Relaxed structures from a DFT study of the gas-phase oxidative addition Rh(MeCp) + PH3 → RhH(MeCp)(PH2)

They can include metastable forms and fragments. Learned potentials proposed many of the starting structures.

A free molecule (6 C, 10 H, 1 P and 1 Rh atoms, singlet), relaxed in ωB97X-D3(BJ):
18
pbc="F F F"
Rh 0.008 0.88 -0.669
C -0.57 -0.771 2.046
H 0.303 -0.341 2.555
H -1.449 -0.16 2.294
H -0.734 -1.789 2.44
C -0.355 -0.815 0.563
C -1.384 -0.811 -0.448
H -2.448 -0.666 -0.265
C -0.761 -0.941 -1.708
H -1.26 -0.923 -2.677
C 0.659 -1.117 -1.494
H 1.405 -1.246 -2.277
C 0.903 -1.076 -0.11
H 1.871 -1.17 0.382
H -1 1.991 -0.223
P 1.259 2.601 -0.467
H 0.917 3.791 0.201
H 2.636 2.564 -0.143

The reactants' complex (6 C, 10 H, 1 P and 1 Rh atoms, triplet), relaxed in ωB97X-D3(BJ):
18
pbc="F F F"
Rh -0.267 -0.783 0.751
C -1.15 0.482 -2.247
H -1.75 -0.41 -2.483
H -1.818 1.237 -1.806
H -0.764 0.887 -3.197
C -0.023 0.146 -1.313
C 0.688 -1.097 -1.257
H 0.495 -1.967 -1.886
C 1.744 -0.965 -0.299
H 2.476 -1.731 -0.041
C 1.684 0.349 0.243
H 2.355 0.762 0.995
C 0.594 1.032 -0.38
H 0.291 2.063 -0.195
P -0.987 -0.175 2.792
H -2.346 0.112 3.066
H -0.454 1.026 3.31
H -0.769 -0.967 3.945

An intermediate (6 C, 10 H, 1 P and 1 Rh atoms, triplet), relaxed in ωB97X-D3(BJ):
18
pbc="F F F"
Rh 0.418 -0.801 0.695
C -2.09 1.088 -0.514
H -2.376 0.32 -1.248
H -2.695 0.937 0.392
H -2.353 2.073 -0.935
C -0.624 1.018 -0.203
C 0.414 0.63 -1.108
H 0.266 0.305 -2.138
C 1.667 0.765 -0.44
H 2.646 0.544 -0.865
C 1.417 1.225 0.884
H 2.171 1.444 1.639
C -0.001 1.378 1.033
H -0.517 1.755 1.917
P -0.179 -2.947 0.308
H 0.346 -3.977 1.126
H 1.291 -2.217 0.378
H 0.197 -3.542 -0.92
